Calculations on a surface Al atom (bonded to 4 O; 3.0 Å below the surface's top heavy atom; one of 4 alike) of amorphous Al2O3 with 7.2 OH per nm² with HSE06 ΔSCF on r2SCAN+rVV10 geometries (remark: one small patch, and a learned potential made the glass; the surface is metastable, as it has a lower form; its calibration, in a metal, may not carry over) yield a core-level Al 2p3/2 binding energy (from the vacuum level, calibrated to one measured line) of 79.28 eV.